According to HSE, CuInOS (C2/m, no. 12) has a volume of 17.6 Å³/atom.

According to GGA-PBEsol, Ba2CaO6Se (Fm-3m, no. 225) has a Poisson's ratio (Hill average) of 0.255, a longitudinal speed of sound in a polycrystal of 6.047 km/s, a transverse speed of sound in a polycrystal of 3.468 km/s and an elastic Debye temperature of 480.3 K.

According to HSE, BaNaO6Zr2 (P4/mmm, no. 123) (remark: without LO-TO splitting) has a highest zone-center phonon frequency of 742 cm-1.

At the GGA-PBEsol level, ordered Mg0.2Cd0.6Hg0.2S (R3m, no. 160) (remark: doubtful) shows a mean electronic relative permittivity of 6.764, a mean lattice thermal conductivity at 300 K of 3.304 W/(m K), a lattice thermal conductivity across the c axis at 300 K of 4.293 W/(m K), a lattice thermal conductivity along the c axis at 300 K of 1.325 W/(m K), a mean lattice thermal conductivity at 300 K with a single isotope of each element of 3.396 W/(m K) and a long-wavelength refractive index (mean over directions) of 2.601.

At the mTASK level, CuPt-ordered InGaAs2 (R3m) shows a theoretical band gap of 0.57 eV. As measured, Ga0.5In0.5As (alloy, F-43m) has a band gap of 0.72 eV (polycrystal, 300 K, direct, n = 5e16 to 2.5e18 cm-3, photoconductivity).

According to r²SCAN, LaTi2Zn (P4/mmm, no. 123) has a mean Fermi velocity of 2.789 10⁵ m/s, a Drude plasma energy (mean over directions) of 3.316 eV, a Drude plasma energy (in the basal plane) of 3.643 eV, a resistivity times mean free path, ρλ (mean over directions) of 16.96 10⁻¹⁶ Ω m², a resistivity times mean free path, ρλ (in the basal plane) of 14.31 10⁻¹⁶ Ω m² and a resistivity times mean free path, ρλ (along c) of 26.93 10⁻¹⁶ Ω m².

According to PET-OMat-S (machine-learned potential), BaAu2Sb2 (P21/m) has a lowest optical phonon at the zone centre (negative if imaginary) of 24.36 cm⁻¹.

According to PBEsol+DMFT, Ge2Si4V2W (C222, no. 21) has a largest lasting moment of a d shell in the paramagnet of 0.241 μB, a largest instantaneous moment of a d shell of 1.851 μB and a mass enhancement of the quasiparticles of 1.216.

At the r²SCAN level, Br6Ra2Sr (P-62m, no. 189) (lattice parameters set to Ba2SrBr6 values) shows a lowest optical phonon at the zone centre (negative if imaginary) of 47.44 cm⁻¹, a mean electronic relative permittivity of 3.524, a long-wavelength refractive index (mean over directions) of 1.877 and a birefringence (extraordinary less ordinary index) of -0.031.

At the WC level, ReWCr10 (C2/m) (remark: doubtful: the run may have ended in a false, metastable or unconverged electronic or spin state) shows a density of states within about 0.4 eV of the Fermi level of 1.007 states/eV per atom and a largest spin moment on one atom of 0.000 μB.

At the EAM (force field) level, Mo7Ta (I4/mmm, no. 139) shows a lowest optical phonon at the zone centre (negative if imaginary) of 131.9 cm⁻¹.

At the HSE level, RuCuAl (P-3m1) shows a lowest optical phonon at the zone centre (negative if imaginary) of 102.9 cm⁻¹.

According to r²SCAN, thortveitite (Sc2Si2O7) (C2/m) (+1% uniaxial strain along [001], other dimensions held) has a mean distance to the nearest neighbour of 1.712 Å, a shortest distance from Si to its first shell of neighbours of 1.613 Å and a longest distance from Si to its first shell of neighbours of 1.636 Å.

According to WC, YAg2Al (P63/mmc) (on the lattice of YPd2Al) has a density of states within about 0.2 eV of the Fermi level of 0.595 states/eV per atom.

At the r2SCAN+rVV10 level, Ag2Ni3Sn2 (R-3m, no. 166) shows a volume of 15.5 Å³/atom.

At the HSE level, CaWO4 (I41/amd) (remark: doubtful: it includes the strain energy of another functional's geometry) shows an energy relative to the I41/a structure of 33.56 meV/atom.

According to HSE06+BSE, B2Ba3O12Sn3 (P-62m, no. 189) (lattice parameters set to Ba3B2Ti3O12 values) has a refractive index at 589 nm with excitons of 1.889.

According to LDA, TiNi2Al3 (P4/mmm) (remark: doubtful: it includes the strain energy of another functional's geometry) has a formation energy of -0.62 eV/atom.

According to HSE12, Mg3Zn3S4Se2 (P4mm) has a theoretical band gap of 1.58 eV.

According to r²SCAN, CdKNaS2 (P2/c, no. 13) has a formation energy of -1.02 eV/atom.

According to HSE, Al2S2Se (Imm2, no. 44) has a theoretical band gap of 2.17 eV.

At the r²SCAN level, AlBeInSeTe3 (P1, no. 1) shows a theoretical band gap of 1.34 eV.

At the TASK level, MgCr2SnO6 (R3) shows a mean electron effective mass of 1.49 m_e.

At the GGA-PBEsol level, Fe6HfSn3Ti2 (Immm, no. 71) shows a volume of 13.6 Å³/atom.

According to PET-OMAD-S (machine-learned potential), ordered AlP0.5As0.5 (P3m1, no. 156) (remark: without LO-TO splitting) has a highest zone-center phonon frequency of 409 cm-1.

At the MS0 level, CoMn2Ni (P4/mmm, no. 123) (lattice parameters set to CoPt2Ni values) shows a density of states within about 0.2 eV of the Fermi level of 0.398 states/eV per atom, a mean Fermi velocity of 5.058 10⁵ m/s, a spin polarisation near the Fermi level of -21.03 % and a largest spin moment on one atom of 3.796 μB.

At the r²SCAN level, AlZn3 (R-3m, no. 166) (remark: doubtful: the cells may differ in a second way, such as a distortion that only some of them made, so their differences needn't come from the stated change) shows a lowest optical phonon at the zone centre (negative if imaginary) of 110.4 cm⁻¹.

According to BEEF-vdW, CuHf3N4 (Pm-3m, no. 221) has a density of states within about 0.2 eV of the Fermi level of 0.300 states/eV per atom, a shear modulus (Hill average) of 138.7 GPa, a Young's modulus (Hill average) of 350.7 GPa, an elastic constant C11 of 468.6 GPa, an elastic constant C12 of 137.6 GPa and an elastic constant C44 of 123.2 GPa.

At the PET-OMat-S (machine-learned potential) level, As2SiSr (I-42d, no. 122) shows a formation energy of -0.60 eV/atom.

According to PBEsol+DMFT, Ru2ScZr (Fm-3m, no. 225) has a theoretical band gap of 0.00 eV.

At the GGA-PBEsol level, Sr3Ca3Co2CuAl3 (Cm) shows a volume of 29.0 Å³/atom.

At the r2SCAN+D3(BJ) level, S2SeY2 (C2/m, no. 12) shows a mean electronic relative permittivity of 5.693 and a long-wavelength refractive index (mean over directions) of 2.386.